La5Ru2Au (Fmmm), Ni substituting for Ru, 1 in 8 by r2SCAN => substitution energy E$_{sub}$ 0.36 eV
GeAsSe, Te$_{As}$ defect in a sheet, 1 out of 12 by BEEF-vdW (remark: doubtful: it includes the strain energy of another functional's geometry) => substitution energy E$_{sub}$ 0.58 eV